Calculated properties

| compound | symmetry | case | theory | result |
|---|---|---|---|---|
| monoclinic PdGeBi | C2/m | - | DFT-LDA | electronic density of states near the Fermi level (within about 0.2 eV) 0.365 states/eV per atom |
| BaLaNi2As2 | P-3m1 | (11-20) surface, 4.1 Å film | HSE | electronic density of states near the Fermi level (within about 0.2 eV) 0.424 states/eV per atom |
| (1 0 0)-oriented tetragonal Y$_{2}$Rh$_{2}$Au surface | P4/mbm | 10.7 Å thick film | r²SCAN | E$_{surf}$ 1.5 J/m^2 |
| monoclinic Cs$_{2}$In$_{2}$As$_{2}$O | C2/m | - | vdW-DF3-opt2 | calculated electronic band gap 0.9 eV |